Computed values

Formula; Symmetry; Case; Theory; Remark; Result
wurtzite GaN with Be on 25% of the cation sites and Ge on 25% of the cation sites; -; stress-free, one quasi-random Ga24Be12Ge12N48 cell; r²SCAN+rVV10; this method missed its lab check; "optical dielectric constant normal to the c-axis 5.27; high-frequency dielectric constant parallel to the c axis 5.44"
orthorhombic NiSi; Pnma; C–C complex, with each C sitting off-centre in its own Ni vacancy,, MnP structure type, 96-site cell, pair separation 5.11 Å (site separation 4.08 Å), no common host neighbour, each C with 4 Si and 1 Ni neighbours; PBEsol on rescaled r²SCAN geometries; "not checked against measurements; may include binding to the vacancy beside C; the interaction reaches far, so further shells and periodic images may matter"; binding energy (positive for attraction) 0.156 eV